Calculated properties

crystal  system  functional  remark  adsorption energy per HCl relative to the bare film (negative if favorable) [eV]
unsupported (001) nanosheet comprising 6 cationic layers of orthorhombic Pca21-Hf₀.₅Zr₀.₅O₂  HCl coverage of 1 per 26 Å² on each side, polar axis along [001], Hf and Zr on alternating planes, faces identified by the as-cut polarization  PBEsol on r2SCAN+rVV10 geometries  not checked against measurements; the film left that phase as it relaxed, and what it became depends on the search; rough, as the bare film leaves this phase  -1.896